First-principles data

[DFT (r2SCAN)] Ta3CeS6 (space group R32, #155), temperature: 300 (remark: without scattering by spins): lattice thermal conductivity along the most conductive direction at room temperature (BTE, r2SCAN) = 20.51 W/m·K, isotopically pure average lattice thermal conductivity at room temperature (r2SCAN, BTE) = 16.14 W/m·K, r2SCAN phonon thermal conductivity in the a direction at room temperature from Boltzmann transport theory = 20.51 W/m·K, BTE-calculated b-direction phonon thermal conductivity κph at room temperature in r2SCAN = 20.51 W/m·K, κph ∥ c (300 K, BTE, r2SCAN) = 6.59 W/m·K
[DFT (r2SCAN)] BeGeN2 (space group Pna21, #33), temperature: 300: lattice thermal conductivity along the most conductive direction at room temperature (BTE, r2SCAN) = 68.91 W/m·K, isotopically pure average lattice thermal conductivity at room temperature (r2SCAN, BTE) = 79.46 W/m·K, 4-phonon to total scattering rate ratio for heat-carrying modes (phonon BTE, r2SCAN, 300 K) = 1.0 %, κ-weighted median phonon MFP (r2SCAN, BTE, 300 K) = 300.7 nm, r2SCAN phonon thermal conductivity in the a direction at room temperature from Boltzmann transport theory = 65.75 W/m·K, BTE-calculated b-direction phonon thermal conductivity κph at room temperature in r2SCAN = 68.91 W/m·K
[DFT (r2SCAN)] 2H-ScCuO2, temperature: 300: lattice thermal conductivity along the most conductive direction at room temperature (BTE, r2SCAN) = 31.72 W/m·K, isotopically pure average lattice thermal conductivity at room temperature (r2SCAN, BTE) = 24.77 W/m·K, 4-phonon to total scattering rate ratio for heat-carrying modes (phonon BTE, r2SCAN, 300 K) = 13.3 %, κ-weighted median phonon MFP (r2SCAN, BTE, 300 K) = 106.5 nm, r2SCAN phonon thermal conductivity in the a direction at room temperature from Boltzmann transport theory = 20.40 W/m·K, BTE-calculated b-direction phonon thermal conductivity κph at room temperature in r2SCAN = 20.40 W/m·K
[DFT (r2SCAN)] wurtzstannite CdCu2GeS4: lattice thermal conductivity along the most conductive direction at room temperature (BTE, r2SCAN) = 4.86 W/m·K
[DFT (r2SCAN)] LiNaKP7 (space group P-1, #2), temperature: 300: lattice thermal conductivity along the most conductive direction at room temperature (BTE, r2SCAN) = 0.91 W/m·K, isotopically pure average lattice thermal conductivity at room temperature (r2SCAN, BTE) = 0.76 W/m·K, 4-phonon to total scattering rate ratio for heat-carrying modes (phonon BTE, r2SCAN, 300 K) = 13.0 %, κ-weighted median phonon MFP (r2SCAN, BTE, 300 K) = 11.4 nm, r2SCAN phonon thermal conductivity in the a direction at room temperature from Boltzmann transport theory = 0.73 W/m·K, BTE-calculated b-direction phonon thermal conductivity κph at room temperature in r2SCAN = 0.81 W/m·K
[r2SCAN+rVV10] Pr2O2S (space group I4/mmm, #139): lattice thermal conductivity along the most conductive direction at room temperature (BTE, r2SCAN) = 8.74 W/m·K
[DFT (r2SCAN)] Al2AuKTe4 (space group I41/acd, #142), temperature: 300: lattice thermal conductivity along the most conductive direction at room temperature (BTE, r2SCAN) = 0.38 W/m·K, isotopically pure average lattice thermal conductivity at room temperature (r2SCAN, BTE) = 0.30 W/m·K, 4-phonon to total scattering rate ratio for heat-carrying modes (phonon BTE, r2SCAN, 300 K) = 29.6 %, κ-weighted median phonon MFP (r2SCAN, BTE, 300 K) = 4.5 nm, r2SCAN phonon thermal conductivity in the a direction at room temperature from Boltzmann transport theory = 0.27 W/m·K, BTE-calculated b-direction phonon thermal conductivity κph at room temperature in r2SCAN = 0.27 W/m·K
[r2SCAN+rVV10] KTlGa2Te3 (space group P2/m): lattice thermal conductivity along the most conductive direction at room temperature (BTE, r2SCAN) = 0.47 W/m·K
[DFT (r2SCAN)] AlMgLiF6 (space group P321, #150), temperature: 300: lattice thermal conductivity along the most conductive direction at room temperature (BTE, r2SCAN) = 5.92 W/m·K, isotopically pure average lattice thermal conductivity at room temperature (r2SCAN, BTE) = 5.82 W/m·K, 4-phonon to total scattering rate ratio for heat-carrying modes (phonon BTE, r2SCAN, 300 K) = 6.0 %, κ-weighted median phonon MFP (r2SCAN, BTE, 300 K) = 25.3 nm, r2SCAN phonon thermal conductivity in the a direction at room temperature from Boltzmann transport theory = 5.72 W/m·K, BTE-calculated b-direction phonon thermal conductivity κph at room temperature in r2SCAN = 5.72 W/m·K
[DFT (r2SCAN)] MnGeO4 (space group P21/c, #14), temperature: 300, grain: 20 (remark: without scattering by spins): lattice thermal conductivity along the most conductive direction at room temperature (BTE, r2SCAN) = 47.13 W/m·K, isotopically pure average lattice thermal conductivity at room temperature (r2SCAN, BTE) = 38.26 W/m·K, r2SCAN phonon thermal conductivity in the a direction at room temperature from Boltzmann transport theory = 46.99 W/m·K, BTE-calculated b-direction phonon thermal conductivity κph at room temperature in r2SCAN = 31.83 W/m·K, κph ∥ c (300 K, BTE, r2SCAN) = 38.11 W/m·K
[r2SCAN+rVV10] Cs3InAs2 (space group Pbca), temperature: 300: lattice thermal conductivity along the most conductive direction at room temperature (BTE, r2SCAN) = 0.25 W/m·K, isotopically pure average lattice thermal conductivity at room temperature (r2SCAN, BTE) = 0.24 W/m·K, 4-phonon to total scattering rate ratio for heat-carrying modes (phonon BTE, r2SCAN, 300 K) = 14.0 %, κ-weighted median phonon MFP (r2SCAN, BTE, 300 K) = 8.6 nm, r2SCAN phonon thermal conductivity in the a direction at room temperature from Boltzmann transport theory = 0.22 W/m·K, BTE-calculated b-direction phonon thermal conductivity κph at room temperature in r2SCAN = 0.25 W/m·K
[DFT (r2SCAN)] Cu3TaPo4 (space group P-43m, #215), temperature: 300: lattice thermal conductivity along the most conductive direction at room temperature (BTE, r2SCAN) = 3.07 W/m·K, isotopically pure average lattice thermal conductivity at room temperature (r2SCAN, BTE) = 3.08 W/m·K, 4-phonon to total scattering rate ratio for heat-carrying modes (phonon BTE, r2SCAN, 300 K) = 11.1 %, κ-weighted median phonon MFP (r2SCAN, BTE, 300 K) = 65.1 nm, r2SCAN phonon thermal conductivity in the a direction at room temperature from Boltzmann transport theory = 3.07 W/m·K, BTE-calculated b-direction phonon thermal conductivity κph at room temperature in r2SCAN = 3.07 W/m·K
[DFT (r2SCAN)] Pt3Ir2P10 (space group P21/c, #14), temperature: 300: lattice thermal conductivity along the most conductive direction at room temperature (BTE, r2SCAN) = 49.67 W/m·K, isotopically pure average lattice thermal conductivity at room temperature (r2SCAN, BTE) = 42.94 W/m·K, 4-phonon to total scattering rate ratio for heat-carrying modes (phonon BTE, r2SCAN, 300 K) = 2.0 %, κ-weighted median phonon MFP (r2SCAN, BTE, 300 K) = 233.1 nm, r2SCAN phonon thermal conductivity in the a direction at room temperature from Boltzmann transport theory = 30.97 W/m·K, BTE-calculated b-direction phonon thermal conductivity κph at room temperature in r2SCAN = 49.67 W/m·K
[r2SCAN+rVV10] ordered CdAs0.5P0.5 (space group P21/c, #14), temperature: 300: lattice thermal conductivity along the most conductive direction at room temperature (BTE, r2SCAN) = 1.55 W/m·K, isotopically pure average lattice thermal conductivity at room temperature (r2SCAN, BTE) = 1.32 W/m·K, 4-phonon to total scattering rate ratio for heat-carrying modes (phonon BTE, r2SCAN, 300 K) = 17.9 %, κ-weighted median phonon MFP (r2SCAN, BTE, 300 K) = 32.9 nm, r2SCAN phonon thermal conductivity in the a direction at room temperature from Boltzmann transport theory = 1.09 W/m·K, BTE-calculated b-direction phonon thermal conductivity κph at room temperature in r2SCAN = 1.30 W/m·K
[DFT (r2SCAN)] TiSnO4 (space group Cmm2), temperature: 300: lattice thermal conductivity along the most conductive direction at room temperature (BTE, r2SCAN) = 17.37 W/m·K, isotopically pure average lattice thermal conductivity at room temperature (r2SCAN, BTE) = 13.27 W/m·K, 4-phonon to total scattering rate ratio for heat-carrying modes (phonon BTE, r2SCAN, 300 K) = 11.0 %, κ-weighted median phonon MFP (r2SCAN, BTE, 300 K) = 34.5 nm, r2SCAN phonon thermal conductivity in the a direction at room temperature from Boltzmann transport theory = 8.95 W/m·K, BTE-calculated b-direction phonon thermal conductivity κph at room temperature in r2SCAN = 13.00 W/m·K
[DFT (r2SCAN)] ScSe2 (space group C2/m): lattice thermal conductivity along the most conductive direction at room temperature (BTE, r2SCAN) = 7.65 W/m·K
[DFT (r2SCAN)] Al2GaAs3 (space group Imm2, #44), temperature: 300: lattice thermal conductivity along the most conductive direction at room temperature (BTE, r2SCAN) = 49.03 W/m·K, isotopically pure average lattice thermal conductivity at room temperature (r2SCAN, BTE) = 45.78 W/m·K, 4-phonon to total scattering rate ratio for heat-carrying modes (phonon BTE, r2SCAN, 300 K) = 9.8 %, κ-weighted median phonon MFP (r2SCAN, BTE, 300 K) = 353.9 nm, r2SCAN phonon thermal conductivity in the a direction at room temperature from Boltzmann transport theory = 49.03 W/m·K, BTE-calculated b-direction phonon thermal conductivity κph at room temperature in r2SCAN = 42.87 W/m·K
[DFT (r2SCAN)] Ga2Ti6O (space group Fm-3m, #225): lattice thermal conductivity along the most conductive direction at room temperature (BTE, r2SCAN) = 12.89 W/m·K
[DFT (r2SCAN)] zircon-type ScPO4, temperature: 300: lattice thermal conductivity along the most conductive direction at room temperature (BTE, r2SCAN) = 22.27 W/m·K, isotopically pure average lattice thermal conductivity at room temperature (r2SCAN, BTE) = 17.06 W/m·K, 4-phonon to total scattering rate ratio for heat-carrying modes (phonon BTE, r2SCAN, 300 K) = 6.3 %, κ-weighted median phonon MFP (r2SCAN, BTE, 300 K) = 29.2 nm, r2SCAN phonon thermal conductivity in the a direction at room temperature from Boltzmann transport theory = 14.41 W/m·K, BTE-calculated b-direction phonon thermal conductivity κph at room temperature in r2SCAN = 14.41 W/m·K
[DFT (r2SCAN)] MgGe3O6 (space group P312, #149), temperature: 300: lattice thermal conductivity along the most conductive direction at room temperature (BTE, r2SCAN) = 35.28 W/m·K, isotopically pure average lattice thermal conductivity at room temperature (r2SCAN, BTE) = 32.15 W/m·K, 4-phonon to total scattering rate ratio for heat-carrying modes (phonon BTE, r2SCAN, 300 K) = 2.3 %, κ-weighted median phonon MFP (r2SCAN, BTE, 300 K) = 183.2 nm, r2SCAN phonon thermal conductivity in the a direction at room temperature from Boltzmann transport theory = 35.28 W/m·K, BTE-calculated b-direction phonon thermal conductivity κph at room temperature in r2SCAN = 35.28 W/m·K
[DFT (r2SCAN)] Ga2In2ZnHg3Cs4Te12 (space group C2/c, #15), temperature: 300: lattice thermal conductivity along the most conductive direction at room temperature (BTE, r2SCAN) = 0.28 W/m·K, isotopically pure average lattice thermal conductivity at room temperature (r2SCAN, BTE) = 0.24 W/m·K, 4-phonon to total scattering rate ratio for heat-carrying modes (phonon BTE, r2SCAN, 300 K) = 26.4 %, κ-weighted median phonon MFP (r2SCAN, BTE, 300 K) = 17.4 nm, r2SCAN phonon thermal conductivity in the a direction at room temperature from Boltzmann transport theory = 0.28 W/m·K, BTE-calculated b-direction phonon thermal conductivity κph at room temperature in r2SCAN = 0.26 W/m·K
[r2SCAN+rVV10] Sn2Al7GeSiSb7 (space group P3m1, #156): lattice thermal conductivity along the most conductive direction at room temperature (BTE, r2SCAN) = 36.43 W/m·K
[r2SCAN+rVV10] WCuAgTe4 (space group I222, #23), temperature: 300: lattice thermal conductivity along the most conductive direction at room temperature (BTE, r2SCAN) = 2.95 W/m·K, isotopically pure average lattice thermal conductivity at room temperature (r2SCAN, BTE) = 2.11 W/m·K, 4-phonon to total scattering rate ratio for heat-carrying modes (phonon BTE, r2SCAN, 300 K) = 11.9 %, κ-weighted median phonon MFP (r2SCAN, BTE, 300 K) = 41.3 nm, r2SCAN phonon thermal conductivity in the a direction at room temperature from Boltzmann transport theory = 2.95 W/m·K, BTE-calculated b-direction phonon thermal conductivity κph at room temperature in r2SCAN = 2.47 W/m·K
[DFT (r2SCAN)] wurtzite MgS (space group P63mc), temperature: 300: lattice thermal conductivity along the most conductive direction at room temperature (BTE, r2SCAN) = 42.26 W/m·K, isotopically pure average lattice thermal conductivity at room temperature (r2SCAN, BTE) = 43.09 W/m·K, 4-phonon to total scattering rate ratio for heat-carrying modes (phonon BTE, r2SCAN, 300 K) = 13.6 %, κ-weighted median phonon MFP (r2SCAN, BTE, 300 K) = 69.5 nm, r2SCAN phonon thermal conductivity in the a direction at room temperature from Boltzmann transport theory = 39.87 W/m·K, BTE-calculated b-direction phonon thermal conductivity κph at room temperature in r2SCAN = 39.87 W/m·K